orthorhombic Al6P5As (space group C222, no. 21) by DD-r2SCANH → computed energy gap 2.36 eV
triclinic Mg2AsP7 (space group P1, no. 1), under biaxial strain of +1% in the (001) plane by HSE → distance from arsenic to the furthest atom in its first coordination sphere 2.302 Å, out-of-plane strain normal to (001) -0.550 %